Task: estimate the r2SCAN result for CuCdAlS₃ (#8).
Answer: polaron effective mass mp* (holes) 1.6 m_e

Task: estimate the r2SCAN+U+rVV10 result for NiAuI4 (C2/m).
Answer: Fermi-level DOS including spin-orbit effects 0.29 per eV per atom

Q: What does r2SCAN give for NiGa₂S₄ (#5)?
A: The m* of holes at 24° from the normal to (001) is 0.33 m_e and the effective hole mass 5° away from the [101̄] direction is 3.7 m_e.

Task: estimate the r2SCAN result for ScNiIr2B (P4/mmm).
Answer: EFG Vzz (Ir) -19.1 ×10²¹ V/m², quadrupole asymmetry parameter for iridium 0.65, size of the Ir NMR quadrupolar coupling CQ 377 MHz and highest NQR transition frequency for Ir 201 MHz

Q: What does r2SCAN+rVV10 give for AlPO₄(101̄0)/cubic HfO₂(110)?
A: The work of separation W_sep is 1.18 J/m^2 and the interface dipole is 1.32 eV.

Task: estimate the r2SCAN with HSE06 band edges result for La_{W} in RbLaW₂O₈ (#12) (Wyckoff site 4h, x = 0, y = 0.34, z = 0.5, growth conditions giving the lowest defect formation energy).
Answer: charge-state 0 formation energy (EF at the VB maximum) 4.87 eV, charge-state -2 formation energy (EF at the VB maximum) 9.57 eV and charge-state -3 formation energy (EF at the VB maximum) 12.17 eV

Q: What does r2SCAN with spin–orbit coupling give for BaLaAuS3 (Cmcm)?
A: The intrinsic carrier conc. (T = 900 K) is 5.3e+14 cm^-3.

Task: estimate the r2SCAN result for YbPdAuSi₂ (#119).
Answer: size of the Au NMR quadrupolar coupling CQ 9.84 MHz, highest NQR transition frequency for Au 4.92 MHz, EFG Vzz (Si) -0.61 ×10²¹ V/m² and quadrupole asymmetry parameter for silicon 0.26

Q: What does r2SCAN with spin–orbit coupling give for holes in HgIn4As4Se (R3m) (remark: The undoped crystal's own electrons and holes change the coefficient by 10 μV/K or more up to 10¹⁹ per cm³ at 300 K, up to 10¹⁹ at 600 K and up to 10²⁰ at 900 K, and the second set's often at heavier doping and lower temperature too. Those values, of which some even have their sign reversed, hang on the gap, and on giving electrons and holes the same relaxation time. r2SCAN can close a real gap)?
A: The Seebeck coefficient at 900 K and a carrier concentration of 1e+19 cm⁻³ is 6 μV K⁻¹.

Task: estimate the r2SCAN with spin–orbit coupling result for Sc₂CoNi₃ (#166).
Answer: magnetic anisotropy constant K 0.63 MJ/m³ and magneto-crystalline anisotropy energy E_MCA 0.32 meV per magnetic atom

Q: What does HSE06 give for CaCr₃(BO₃)₄ (#155)?
A: The calculated bandgap energy is 0.33 eV.

Q: What does r2SCAN give for the 197Au Mössbauer resonance in CaAuSi₂ (#11)?
A: The ΔEQ(Au) is 2.84 mm/s, the EFG Vzz (Au) is 23.5 ×10²¹ V/m² and the quadrupole asymmetry parameter for gold is 0.94.

Q: What does r2SCAN give for La₂AuAs₂O (#12)?
A: The EFG Vzz (Au) is 49.6 ×10²¹ V/m², the quadrupole asymmetry parameter for gold is 0.29, the size of the Au NMR quadrupolar coupling CQ is 657 MHz and the highest NQR transition frequency for Au is 333 MHz.

Task: estimate the r2SCAN with HSE06 band edges result for W_{Ta} in M-LiTa₃O₈ (4e (0, 0.67, 0.25)).
Answer: (+/0) donor level above the valence band 3.80 eV, (+/0) donor level below the conduction band 1.14 eV, (0/−) acceptor level above the valence band 4.16 eV, (0/−) acceptor level below the conduction band 0.78 eV, (−/2−) double acceptor level above the valence band 4.69 eV and (−/2−) double acceptor level below the conduction band 0.25 eV

Q: What does r2SCAN with spin–orbit coupling give for CaZn₂IrO₆ (#15)?
A: The magnetic anisotropy constant K is 1.53 MJ/m³ and the magneto-crystalline anisotropy energy E_MCA is 1.2 meV per magnetic atom.

Task: estimate the r2SCAN result for Ca2Pd3GaGe4 (P-4m2).
Answer: shear modulus G 17.2 GPa, E-modulus 48.5 GPa and elastic anisotropy index Aᵁ 1.1

Task: estimate the r2SCAN+U result for A-site-ordered perovskite HoCu₃Fe₄O₁₂ (#204) (calculated at 300 K).
Answer: median mean free path Λ of thermal energy carriers 2.4 nm, median group velocity of heat-carrying phonons 2.6 km s⁻¹ and median relaxation time of heat-carrying phonons 0.95 ps

Q: What does r2SCAN with spin–orbit coupling give for Pd9Pt2Ag (P4/mmm)?
A: The magnetic anisotropy field HK is 14 T.

Task: estimate the r2SCAN result for Mo₂CoPt (#25).
Answer: EFG Vzz (Pt) 11.7 ×10²¹ V/m² and quadrupole asymmetry parameter for platinum 0.02

Task: estimate the r2SCAN with spin–orbit coupling result for conduction electrons in Mg₂Rh₅AlB₂ (#127) (remark: The undoped crystal's own electrons and holes change the coefficient by 10 μV/K or more up to 10²¹ per cm³ at 300 K, up to 10²¹ at 600 K and up to 10²¹ at 900 K, and the second set's often at heavier doping and lower temperature too. Those values, of which some even have their sign reversed, hang on the overlap, and on giving electrons and holes the same relaxation time. r2SCAN can close a real gap).
Answer: Seebeck coefficient at 300 K and a carrier concentration of 1e+18 cm⁻³ 8 μV K⁻¹, Seebeck coefficient at 300 K and a carrier concentration of 1e+19 cm⁻³ 8 μV K⁻¹, Seebeck coefficient at 300 K and a carrier concentration of 1e+20 cm⁻³ 8 μV K⁻¹ and Seebeck coefficient at 300 K and a carrier concentration of 1e+21 cm⁻³ 9 μV K⁻¹

Q: What does r2SCAN with spin–orbit coupling give for MnPt₅Au₂ (#139)?
A: The local orbital moment on Mn for spin quantisation along the c axis is 0.029 μ_B, the local orbital moment on Au for spin quantisation along the c axis is 0.007 μ_B, the Mn orbital moment for magnetization along the a axis is 0.031 μ_B and the Au orbital moment for magnetization along the a axis is 0.009 μ_B.

Q: What does r2SCAN give for Ag₂GaAlO₄ (#164)?
A: The mean linear CTE at 300 K is 8.1 ppm/K, the mean αL (300–1000 K) is 9.7 ppm/K, the fully quasi-harmonic thermal expansion coefficient at 300 K is 8.4 ppm/K, the average Gruneisen parameter at 300 K is 1.41, the thermal pressure slope αV·KT at 300 K is 3.9 MPa/K and the ZPE-induced relative change in equilibrium volume is 0.79 % of volume.

Task: estimate the r2SCAN result for AgAu(CN)₄ (#13).
Answer: EFG Vzz (Au) 63.8 ×10²¹ V/m², quadrupole asymmetry parameter for gold 0.02, size of the Au NMR quadrupolar coupling CQ 844 MHz and highest NQR transition frequency for Au 422 MHz

Q: What does r2SCAN shifted to the HSE06 gap give for Sr₂CoPN (#11)?
A: The α_dir(589 nm) is 3.6 per μm.

Q: What does r2SCAN with HSE06 band edges give for Ni_{Bi} in Bi₁₂SiO₂₀ (#197)?
A: The (2−/3−) triple acceptor level below the conduction band is 0.34 eV.

Q: What does r2SCAN give for the 197Au Mössbauer resonance in Cu₃Au₃Ga₂ (#155)?
A: The ΔEQ(Au) is -2.08 mm/s, the EFG Vzz (Au) is -19.4 ×10²¹ V/m² and the quadrupole asymmetry parameter for gold is 0.25.

Task: estimate the r2SCAN result for the 193Ir Mössbauer resonance in TiMnNi₂Ir₂Al₂ (#115).
Answer: ΔEQ(Ir) -1.14 mm/s, EFG Vzz (Ir) -7.28 ×10²¹ V/m² and quadrupole asymmetry parameter for iridium 0.34

Q: What does r2SCAN give for the 193Ir Mössbauer resonance in Zr₃CoIr (#12)?
A: The ΔEQ(Ir) is 3.05 mm/s, the EFG Vzz (Ir) is 19.5 ×10²¹ V/m² and the quadrupole asymmetry parameter for iridium is 0.33.

Q: What does r2SCAN give for the 193Ir Mössbauer spectrum of LaIr3AuB (P6/mmm)?
A: The ΔEQ(Ir) is -4.03 mm/s, the EFG Vzz (Ir) is -24.2 ×10²¹ V/m² and the quadrupole asymmetry parameter for iridium is 0.72.

Task: estimate the r2SCAN with HSE06 band edges result for Al on In's site in In2O3 (Pbcn) (in the growth that favours it most) (remark: further charges may be stable).
Answer: formation energy ΔEf with the Fermi level at the center of the bandgap 1.10 eV

Task: estimate the r2SCAN+rVV10 with HSE06 band edges result for Nb_{Mo} in molybdenite (MoS₂) (#194) (in the growth regime where the defect forms most readily).
Answer: formation energy ΔEf with the Fermi level at the center of the bandgap -0.50 eV

Task: estimate the r2SCAN with spin–orbit coupling result for holes in ZrCuSiAs (P4/nmm) (remark: The undoped crystal's own electrons and holes change the coefficient by 10 μV/K or more up to 10²¹ per cm³ at 300 K, up to 10²¹ at 600 K and up to 10²¹ at 900 K, and the second set's often at heavier doping and lower temperature too. Those values, of which some even have their sign reversed, hang on the overlap, and on giving electrons and holes the same relaxation time. r2SCAN can close a real gap. HSE06 gives these bands no gap).
Answer: Seebeck coefficient at 600 K and a carrier concentration of 1e+19 cm⁻³ -13 μV K⁻¹